r2SCAN run on amorphous In-Ga-Zn oxide (In:Ga:Zn = 3:1:1), O atom (bonded to 1 In and 2 Ga; 3.21 Å from the defect) at an O vacancy holding one H (charge +1; as H on metal; the missing O was bonded to 3 In and 1 Ga; nearest metals Ga at 1.7 Å, In at 2.3 Å, In at 2.6 Å, In at 2.7 Å and In at 3.3 Å) (remark: not checked against measurements; a learned potential made the glass; without the cell's charged background, about 0.2 eV higher per unit of positive charge; with the core hole its sign may differ) finished: initial-state O 1s core-level binding energy shift relative to the O average in the defect-free film = 0.09 eV, initial-state O 1s core-level binding energy shift relative to the same atom in the defect-free structure = -0.10 eV
PBEsol run on perovskite BaTiO3 with 2 Ta for Ti and 1 Ba vacancy in 8 formula units, lowest arrangement found, stress-free, space group Cm, pseudocubic axes a ≤ b ≤ c (remark: the same calculation in PBEsol on the r2SCAN+rVV10 structure missed its lab check) finished: ion-clamped dielectric constant in the a direction = 5.90, ε∞ along b = 5.90, high-frequency dielectric constant along c = 5.74
B2GP-PLYP-D3(BJ)//ωB97X-D3(BJ) run on gas-phase dissociative electron attachment e⁻ + Ir(EtCp)(CO) → Ir(EtCp)⁻ + CO (remark: not checked against measurements; a ground state's spin is unsure) finished: reaction threshold energy from thermochemistry at 0 K = 2.02 eV
scalar-relativistic CCSD(T) run on isolated neutral Ru–Pd diatomic system, lowest state found, head-on (180° c.m. scattering), c.m. energies (remark: not checked against measurements; less sure, as one determinant describes the pair poorly) finished: minimum interatomic separation R_min in a collision at 1 eV = 1.861 Å, minimum interatomic separation R_min in a collision at 3 eV = 1.774 Å, minimum interatomic separation R_min in a collision at 10 eV = 1.595 Å
r2SCAN ΔSCF on r2SCAN+rVV10 geometries run on β-Si3N4(0001) (6.0 NH2/nm², 6.0 NH/nm²), C atom (in C5H5Mg; bonded to H, 2 C and Mg; one of 2 alike) of the adsorbed product of the step N-H* + MgCp2 → N-Mg(C5H5)* + CpH, adsorbate coverage of 0.67 per nm² (remark: not checked against measurements; the product may have lower forms) finished: shift in carbon 1s binding energy from that of carbon bonded to H, 2 C and Mg in gaseous bis(cyclopentadienyl)magnesium = -2.23 eV, initial-state part of the C 1s shift (relative to C bonded to H, 2 C and Mg in gaseous MgCp2) = -1.22 eV, final-state (screening) part of the C 1s shift (relative to C bonded to H, 2 C and Mg in gaseous MgCp2) = -1.01 eV
ωB97M-V//ωB97X-D3(BJ) run on gas-phase dissociation SnH2(tBu) → SnH(tBu) + H (remark: not checked against measurements) finished: D_0 = 2.06 eV
HSE06 (relaxed in HSE06) run on O vacancy holding two H in amorphous In-Ga-Zn oxide (In:Ga:Zn = 2:1:3), site-averaged, EF at the CBM, relative to ½O2 and ½H2 (remark: a learned potential made the glass; not checked against measurements) finished: formation energy at charge +2 = 2.33 eV, formation energy at charge 0 = 3.73 eV
r2SCAN + Landauer transport run on RuAl (CsCl structure) Σ3 (112)[1-10] STGB containing Cl substituted for Al, with 4.59 solute atoms per square nanometre (remark: this method missed its lab check on pure metals' clean boundaries; may not be converged) finished: solute contribution to the specific grain boundary resistance = 0.733 fΩ m², AR = 1.39 fΩ m², average electron reflection coefficient = 65.5 %, Landauer conductance per unit cross-sectional area = 0.4718 ×10¹⁵ S/m²
HSE06 run on ZrO2 (polar orthorhombic, Pca2_1) with Y on 6.25% of cation sites and O-site vacancies of which 1.56% of O sites are compensating and 1.56% uncompensated, zero stress, single Zr30Y2O62 SQS, single domain, axis 1 ∥ long axis, axis 3 ∥ P (fluorite reference) (remark: not checked against measurements) finished: piezoelectric constant e33 = -1.22 C/m2, piezoelectric constant e31 = -1.22 C/m2, piezoelectric constant e32 = -1.42 C/m2, piezoelectric constant e15 = -0.17 C/m2, piezoelectric constant e24 = 0.67 C/m2
rev-vdW-DF2 on r2SCAN+rVV10 geometries run on one Sb atom on a substrate-free 1H-WS2 single layer with an isolated S vacancy in the upper atomic plane of S (remark: not checked against measurements) finished: penetration barrier from above, relative to the landing site = 7.91 eV, penetration barrier from below, relative to the landing site = 5.08 eV
r2SCAN-D4/SMD//B3LYP-D4 run on reaction H2SO4 + Si(OH)3(NHSiH3) → SiH3(NH2) + Si(OH)3(OS(O)2(OH)) in water, undissociated solutes at 1 mol L⁻¹ in pure water, no explicit solvent molecules (remark: checked against only a few measurements) finished: ΔG_rxn at 25 °C = -25.3 kJ mol⁻¹
r2SCAN+rVV10//rev-vdW-DF2 run on adsorbed COOH on Ni–Si-terminated NiSi(010) (lattice constants ordered b < a < c) (remark: the same calculation in rev-vdW-DF2 missed its lab check) finished: E_f [H2O(g)/CH4(g)/H2(g) reference] = 1.00 eV
PBE0-D3(BJ)/SMD//B3LYP-D4 run on the aqueous oxidation of the Si-Ge bond of SiHF2-GeH3 (a cluster model of SiGe) by HO2⁻, 3 further explicit waters, etchant at 1 mol/L, multistep oxidation (remark: this method missed its lab check; the change with temperature is unreliable; ωB97M-V's barriers for Ge and SiGe are far above those from measured etch rates) finished: per-bond log10 TST rate (rate in s⁻¹) for 1 M etchant at T = 80 °C = 7.5
r2SCAN-D4//ωB97X-D3(BJ) run on the gas-phase dissociative electron attachment e⁻ + Al(OH2) → Al⁻ + H2O (remark: not checked against measurements; a structure keeps a stray imaginary mode; the neutral has a lower form) finished: reaction threshold energy from thermochemistry at 0 K = -0.22 eV
HSE06 run on O interstitial in amorphous In-Ga-O (In:Ga = 2:1), at a site where it relaxes in charge state 0 to a peroxide ion, with O–In bonds of 2.10 and 2.12 Å on one O and 2.27 and 2.33 Å on the other (remark: a learned potential made the glass; not checked against measurements, and a related check on crystals missed; a single hole may be bound too weakly; one site in one model) finished: effective correlation energy U_eff = -0.94 eV
DD-PBE0 on HSE06 geometries run on 4H-SiC, Vac_Si, 4H structure, spin-1 center with net charge -2, k site of the Si sublattice, roughly Cs symmetry (remark: not fully relaxed) finished: total net spin on carbon atoms = 1.90 electrons, total net spin on silicon atoms = 0.10 electrons